DFT results

| crystal | functional | remark | P interstitial(cy) migration barrier along [001] [eV] | P interstitial(cy) migration barrier along [1-30] [eV] |
|---|---|---|---|---|
| intergranular diffusion of phosphorus along the Σ5(310)[001] symmetrical tilt boundary of bcc molybdenum | DFT-PBEsol | the same calculation in r2SCAN missed its lab check | 1.66 | 1.66 |